## silicon (Fd-3m), ordered substitutional alloy with As occupying 1/32 of the Si sites, electrically neutral I-43m cell of Si31As, shear loading along [11-2] on (111), fully relaxed apart from the imposed shear
r2SCAN results
remark: on a k-mesh that may miss the band edges
theoretical band gap (from the highest filled to the lowest empty level, so zero if the guest adds carriers, at 17.5% shear strain): 0.00 eV
theoretical band gap (from the highest filled to the lowest empty level, so zero if the guest adds carriers, at 21% shear strain): 0.00 eV
theoretical band gap (from the highest filled to the lowest empty level, so zero if the guest adds carriers, at 24.5% shear strain): 0.00 eV
theoretical band gap (from the highest filled to the lowest empty level, so zero if the guest adds carriers, at 28% shear strain): 0.00 eV
theoretical band gap (from the highest filled to the lowest empty level, so zero if the guest adds carriers, at 31.5% shear strain): 0.00 eV
theoretical band gap (from the highest filled to the lowest empty level, so zero if the guest adds carriers, at 35% shear strain): 0.00 eV

## Σ33 (441)[1-10] symmetric tilt grain boundary in rock-salt MgO
HSE06 results
remark: from thin grains and few k-points, so it can be tenths of an eV off
theoretical band gap: 4.30 eV
highest occupied level relative to the bulk valence band maximum: 1.01 eV
lowest empty level relative to the bulk conduction band minimum: -1.22 eV